DFT results

We ran r²SCAN+rVV10 on MnGa15Bi8P8 in C2 and found that its cell volume per atom is 25.0 Å3/atom. When Zn4Te3S in P-43m is calculated with r2SCAN, the cell volume per atom is 26.1 Å3/atom.